{"compound": "ordered Ba0.5Sr0.5Cd2InGa", "space_group": "Amm2", "method": "HSE06", "bulk elastic modulus [GPa]": 43}